First-principles data

r²SCAN+rVV10 predicts that MgSb2SiTe6 in P-3 has a formation energy of -0.28 eV per atom.
r²SCAN+rVV10 gives SbSe3 in C2 a formation energy of -0.11 eV per atom.
r2SCAN predicts that cubic BaSnO3 in Pm-3m has a formation energy of -2.46 eV per atom.
r²SCAN+rVV10 predicts that nickel(II) sulfide in P-3m1 (treated as non-magnetic) has a formation energy of -0.39 eV per atom. Experimentally, NiS (millerite, R3m) has a formation enthalpy of -82 kJ/mol (298.15 K).
r²SCAN+rVV10 gives PtOF2 in Cmmm a formation energy of -0.88 eV per atom.
r²SCAN+rVV10 gives MnSi2Bi in Cmcm a formation energy of 0.19 eV per atom.
r²SCAN+rVV10 predicts that MgPdBi2 in Cmcm has a formation energy of -0.19 eV per atom.
r²SCAN+rVV10 predicts that CdSnGeSb2 in Imma has a formation energy of 0.04 eV per atom.
r2SCAN gives SrRu2SiBi2 in P21/m a formation energy of -0.49 eV per atom.
r2SCAN gives CaMn2GeN4 in P21/c a formation energy of -0.53 eV per atom.
r²SCAN+rVV10 gives BeSn2N2 in Pmc21 a formation energy of -0.21 eV per atom.
r²SCAN+U predicts that CrGe2O6 in P42/mnm has a formation energy of -1.94 eV per atom.
r2SCAN predicts that SrZn2MoN4 in P4/nmm has a formation energy of -0.42 eV per atom.
r2SCAN predicts that MgMnB4 in Pbam (treated as non-magnetic) has a formation energy of -0.24 eV per atom.
r²SCAN+rVV10 predicts that In5BiSe in P3 has a formation energy of -0.15 eV per atom.
r2SCAN gives WC-type vanadium nitride a formation energy of -1.35 eV per atom. In experiments on VN (Fm-3m), the formation enthalpy is -52 kcal/mol (298 K).
r²SCAN+U+rVV10 predicts that CrSn2O6 in P21212 has a formation energy of -1.99 eV per atom.
HSE06 gives Sr4CuO5 in Cmcm a formation energy of -2.36 eV per atom.
r²SCAN+rVV10 predicts that Ge2Te in P-3m1 has a formation energy of 0.08 eV per atom.
r2SCAN gives iron germanide in I-4m2 a formation energy of 0.34 eV per atom.
r²SCAN+rVV10 predicts that Hf2MoO7 in R3m has a formation energy of -2.95 eV per atom.
r²SCAN+U gives Gd2Ni2O5 in Pbam a formation energy of -2.54 eV per atom.
r2SCAN gives CsCrN2 in Fd-3m a formation energy of -0.57 eV per atom.
r²SCAN+rVV10 gives Ag3Ga2P3 in Pm a formation energy of -0.20 eV per atom.